Computed values

HSE06 on r²SCAN geometries gives an interstitial Ge atom in OSG (SiCOH) with two methyl groups per three Si atoms (E_F at midgap) (remark: not checked against measurements; the glass is a bond-switching model; no lower charge was tried) a stable charge state q of 0.00 e.
DD-PBE0 on r²SCAN geometries predicts that an interstitial metal impurity, Ru, in hydrogenated amorphous Si with 10 at.% H (E_F at midgap) (remark: not checked against measurements; a learned potential made the glass) has a stable charge state q of 0.00 e.
HSE06 on r²SCAN geometries predicts that amorphous SiOₓ (x = 1.75) containing one interstitial Al atom (E_F at midgap) (remark: not checked against measurements; the glass is a bond-switching model) has a stable charge state q of 1 e.
DFT-r2SCAN predicts that an excess Ru atom in non-crystalline MgSiO3 (E_F at midgap) (remark: not checked against measurements; a learned potential made the glass) has a stable charge state q of 1 e.
r²SCAN+rVV10 on r²SCAN geometries predicts that an extra Tl atom in amorphous InGaZnO4 (Fermi level at mid-gap) (remark: not checked against measurements; a learned potential made the glass; the cell was lower at charge +2, which isn't counted; charge or spin leaves the guest in some cells) has a stable charge state q of 1 e.
DFT-r2SCAN gives an extra Al atom in amorphous Al3O3N (Fermi level at mid-gap) (remark: not checked against measurements; a learned potential made the glass) a stable charge state q of 3 e.
HSE06 on r²SCAN geometries predicts that interstitial Cu at the core of the 90° Shockley partial dislocation with As core atoms in As1 Ga1 (space group #216) (Burgers vector 1/6⟨112⟩, line along ⟨110⟩, glide plane (111), core structure: glide set, with the double-period reconstruction, one defect per 16.0 Å of line) (remark: not checked against measurements) has a thermodynamically stable defect charge state at the core, midgap Fermi level of -1 e and a lowest-formation-energy charge state in the bulk crystal, E_F at midgap of 1 e.
HSE06 on r²SCAN geometries gives an excess La atom in non-crystalline ZrO2 (E_F at midgap) (remark: not checked against measurements; a learned potential made the glass; this method may prefer other sites) a stable charge state q of 3 e.
DD-PBE0 on r²SCAN geometries gives an extra Sr atom in fluorosilicate glass (SiOF) with 7% F (Fermi level at mid-gap) (remark: not checked against measurements; the glass is a bond-switching model) a stable charge state q of 2 e.
PBEsol on r²SCAN geometries gives an excess Cu atom in non-crystalline ZrSiO4 (E_F at midgap) (remark: not checked against measurements; a learned potential made the glass) a stable charge state q of 1 e.
HSE06 on r²SCAN geometries gives C_Ge at the 30° Shockley partial in Ge (space group #227) (Burgers vector 1/6⟨112⟩, line along ⟨110⟩, glide plane (111), core structure: glide set, with its core atoms paired along the line, one defect per 16.1 Å of line) (remark: not checked against measurements; an electronic state is unsure) a thermodynamically stable defect charge state at the core, midgap Fermi level of 0.00 e and a lowest-formation-energy charge state in the bulk crystal, E_F at midgap of 0.00 e.
PBEsol on r²SCAN geometries gives an extra Li atom in amorphous SnO2 (Fermi level at mid-gap) (remark: not checked against measurements; a learned potential made the glass) a stable charge state q of 1 e.
r²SCAN+rVV10 on r²SCAN geometries gives an excess Sb atom in non-crystalline Si2N2O (E_F at midgap) (remark: not checked against measurements; a learned potential made the glass; the guest binds to a flaw of the glass in some cells) a stable charge state q of 0.00 e.
DFT-r2SCAN gives an interstitial Ga atom in phosphosilicate glass with P/Si ratio 1/8 (E_F at midgap) (remark: not checked against measurements; the glass is a bond-switching model) a stable charge state q of 1 e.
r²SCAN+rVV10 on r²SCAN geometries predicts that an interstitial metal impurity, In, in hydrogenated amorphous Si with 10 at.% H (E_F at midgap) (remark: not checked against measurements; a learned potential made the glass; the cell was lower at charge 0, which isn't counted) has a stable charge state q of 1 e.
DFT-r2SCAN gives an interstitial Rh atom in a-SiC:H with 42% H (E_F at midgap) (remark: not checked against measurements; the glass is a bond-switching model; no lower charge was tried) a stable charge state q of -1 e.
DD-PBE0 on r²SCAN geometries gives an extra tin atom in sp² amorphous BN (E_F at midgap) (remark: not checked against measurements; the glass is a bond-switching model; no lower charge was tried; this method may prefer other sites) a stable charge state q of 2 e.
DFT-r2SCAN predicts that an extra Al atom in amorphous La2O3 (Fermi level at mid-gap) (remark: not checked against measurements; a learned potential made the glass) has a stable charge state q of 3 e.
PBEsol on r²SCAN geometries predicts that an excess Zn atom in non-crystalline AlN (E_F at midgap) (remark: not checked against measurements; a learned potential made the glass; no lower charge was tried) has a stable charge state q of 0.00 e.
PBEsol on r²SCAN geometries gives an interstitial Zn atom in organosilicate glass (SiCOH) with CH3:Si = 1:1 (E_F at midgap) (remark: not checked against measurements; the glass is a bond-switching model; no lower charge was tried) a stable charge state q of 0.00 e.
DD-PBE0 on r²SCAN geometries gives an excess Mo atom in non-crystalline Zr2Al2O7 (E_F at midgap) (remark: not checked against measurements; a learned potential made the glass) a stable charge state q of 3 e.
HSE06 on r²SCAN geometries gives interstitial Cr at the 30° Shockley partial in Si (space group Fd-3m) (Burgers vector 1/6⟨112⟩, line along ⟨110⟩, glide plane (111), core structure: glide set, with its core atoms paired along the line, one defect per 15.4 Å of line) (remark: not checked against measurements) a thermodynamically stable defect charge state at the core, midgap Fermi level of 1 e and a lowest-formation-energy charge state in the bulk crystal, E_F at midgap of 1 e.
r²SCAN+rVV10 on r²SCAN geometries predicts that one additional Al atom in normal-density a-SiO2 (bond-switching model) (E_F at midgap) (remark: not checked against measurements; the glass is a bond-switching model) has a stable charge state q of 1 e.
HSE06 on r²SCAN geometries gives Ge_P at the P core of the 30° Shockley partial dislocation in In1 P1 (space group #216) (Burgers vector 1/6⟨112⟩, line along ⟨110⟩, glide plane (111), core structure: glide set, with its core atoms paired along the line, one defect per 16.7 Å of line) (remark: not checked against measurements) a thermodynamically stable defect charge state at the core, midgap Fermi level of -1 e, a lowest-formation-energy charge state in the bulk crystal, E_F at midgap of -1 e and an ε(0/-1) − E_VBM in the bulk of 0.22 eV.
PBEsol on r²SCAN geometries gives an interstitial Na atom in organosilicate glass (SiCOH) with CH3:Si = 1:1 (E_F at midgap) (remark: not checked against measurements; the glass is a bond-switching model) a stable charge state q of 1 e.
PBEsol on r²SCAN geometries gives an interstitial metal impurity, Mg, in hydrogenated amorphous Si with 10 at.% H (E_F at midgap) (remark: not checked against measurements; a learned potential made the glass; no lower charge was tried) a stable charge state q of 0.00 e.
HSE06 on r²SCAN geometries predicts that an excess Al atom in non-crystalline Na2Si2O5 (E_F at midgap) (remark: not checked against measurements; a learned potential made the glass) has a stable charge state q of 3 e.
r²SCAN+rVV10 on r²SCAN geometries gives an extra Ru atom in amorphous LaAlO3 (Fermi level at mid-gap) (remark: not checked against measurements; a learned potential made the glass) a stable charge state q of 2 e.
HSE06 on r²SCAN geometries predicts that the Al vacancy at the threading edge (a-type) dislocation in AlN (space group P63mc) (Burgers vector 1/3⟨11-20⟩, line along [0001], glide plane (1-100), core structure: 4 ring, one defect per 10.0 Å of line) (remark: not checked against measurements) has a thermodynamically stable defect charge state at the core, midgap Fermi level of -1 e, a lowest-formation-energy charge state in the bulk crystal, E_F at midgap of -2 e, a Fermi level above the bulk VBM at which the defect at the core changes between charge states +2 and +1 of 1.67 eV, a Fermi level above the bulk VBM at which the defect at the core changes between charge states +1 and -1 of 2.05 eV, a Fermi level above the bulk VBM at which the defect at the core changes between charge states -1 and -2 of 3.03 eV and a Fermi level above the bulk VBM at which the defect at the core changes between charge states -2 and -3 of 3.53 eV.
HSE06 on r²SCAN geometries gives an extra Ir atom in FSG dielectric (SiOF) (7% F) (E_F at midgap) (remark: not checked against measurements; the glass is a bond-switching model) a stable charge state q of 0.00 e.
HSE06 on r²SCAN geometries gives an excess Ag atom in non-crystalline As2Se3 (E_F at midgap) (remark: the same calculation in r2SCAN missed its lab check; a learned potential made the glass; no lower charge was tried; the guest binds to a flaw of the glass in some cells) a stable charge state q of -1 e.
r²SCAN+rVV10 on r²SCAN geometries predicts that an interstitial Li atom in organosilicate glass (SiCOH) with CH3:Si = 1:1 (E_F at midgap) (remark: not checked against measurements; the glass is a bond-switching model) has a stable charge state q of 1 e.